* trigonal NbFe<sub>2</sub>Sb [P3m1]: r2SCAN+rVV10 mean atomic volume 16 Å3/atom
* tetragonal FeNbHf<sub>2</sub> [P4/nmm]: DFT-r2SCAN mean atomic volume 18 Å3/atom